transition-state theory with Eckart tunneling on ωB97M-V//ωB97X-D3(BJ) predicts that the gas-phase abstraction Ru(EtCp)2 + F → Ru(cyclo[C(CHCH3)CHCHCHCH])(EtCp) + HF (remark: not checked against measurements; in ωB97M-V at 300 °C it's limited by collisions, so only an upper bound; overstated, as the saddle lies below the reactants; another path may be far faster) has a log₁₀ reaction probability per collision (100 °C, high-pressure limit) of 0.0, a log₁₀ reaction probability per collision (200 °C, high-pressure limit) of 0.0, a log₁₀ reaction probability per collision (300 °C, high-pressure limit) of 0.0 and a log₁₀ reaction probability per collision (400 °C, high-pressure limit) of 0.0.

transition-state theory with Eckart tunneling on ωB97M-V//ωB97X-D3(BJ) gives the gas-phase abstraction Ru(MeCp)2 + H → Ru(cyclo[C(CH2)CHCHCHCH])(MeCp) + H2 (remark: not checked against measurements) a log₁₀ reaction probability per collision (100 °C, high-pressure limit) of -5.9, a log₁₀ reaction probability per collision (200 °C, high-pressure limit) of -5.1, a log₁₀ reaction probability per collision (300 °C, high-pressure limit) of -4.5 and a log₁₀ reaction probability per collision (400 °C, high-pressure limit) of -4.0.

transition-state theory with Eckart tunneling on ωB97M-V//ωB97X-D3(BJ) gives the ligand-exchange pathway from WBr5 + BCl3 to WBr4Cl + BBrCl2 in the gas phase (remark: not checked against measurements; strong spin-orbit coupling is left out) a log₁₀ reaction probability per collision (100 °C, high-pressure limit) of -8.4, a log₁₀ reaction probability per collision (200 °C, high-pressure limit) of -7.9, a log₁₀ reaction probability per collision (300 °C, high-pressure limit) of -7.6 and a log₁₀ reaction probability per collision (400 °C, high-pressure limit) of -7.4.

transition-state theory with Eckart tunneling on ωB97M-V//ωB97X-D3(BJ) predicts that the formation of SiHI2 and CHF3 from SiH2I2 and CF3 via gas-phase abstraction has a log₁₀ reaction probability per collision (100 °C, high-pressure limit) of -5.6, a log₁₀ reaction probability per collision (200 °C, high-pressure limit) of -5.3, a log₁₀ reaction probability per collision (300 °C, high-pressure limit) of -5.1 and a log₁₀ reaction probability per collision (400 °C, high-pressure limit) of -4.9.

transition-state theory with Eckart tunneling on ωB97M-V//ωB97X-D3(BJ) predicts that the gas-phase protonolysis Al(CH3CH(CH3)O)(CH3)2 + CH3OH → Al(CH3CH(CH3)O)(CH3O)(CH3) + CH4 (remark: this method missed its lab check on rates; overstated, as the saddle lies below the reactants) has a log₁₀ reaction probability per collision (100 °C, high-pressure limit) of -4.5, a log₁₀ reaction probability per collision (200 °C, high-pressure limit) of -4.8, a log₁₀ reaction probability per collision (300 °C, high-pressure limit) of -5.0 and a log₁₀ reaction probability per collision (400 °C, high-pressure limit) of -5.1.

transition-state theory with Eckart tunneling on ωB97M-V//ωB97X-D3(BJ) gives the protonolysis reaction Ti(CH3O)3Cl(g) + CH3OH(g) → Ti(CH3O)4(g) + HCl(g) (remark: this method missed its lab check on rates) a log₁₀ reaction probability per collision (100 °C, high-pressure limit) of -6.6, a log₁₀ reaction probability per collision (200 °C, high-pressure limit) of -6.3, a log₁₀ reaction probability per collision (300 °C, high-pressure limit) of -6.1 and a log₁₀ reaction probability per collision (400 °C, high-pressure limit) of -5.9.

transition-state theory with Eckart tunneling on ωB97M-V//ωB97X-D3(BJ) gives the gas-phase protolysis W(CH3)4(NH2)2 + NH3 → W(CH3)3(NH2)3 + CH4 (remark: this method missed its lab check on rates) a log₁₀ reaction probability per collision (100 °C, high-pressure limit) of -13.8, a log₁₀ reaction probability per collision (200 °C, high-pressure limit) of -12.2, a log₁₀ reaction probability per collision (300 °C, high-pressure limit) of -11.0 and a log₁₀ reaction probability per collision (400 °C, high-pressure limit) of -10.1.

transition-state theory with Eckart tunneling on ωB97M-V//ωB97X-D3(BJ) (ωB97X-V for some structures) predicts that the gas-phase ligand exchange WF6 + In(CH3)3 → W(CH3)F5 + In(CH3)2F (remark: not checked against measurements) has a log₁₀ reaction probability per collision (100 °C, high-pressure limit) of -13.5, a log₁₀ reaction probability per collision (200 °C, high-pressure limit) of -11.9, a log₁₀ reaction probability per collision (300 °C, high-pressure limit) of -10.9 and a log₁₀ reaction probability per collision (400 °C, high-pressure limit) of -10.1.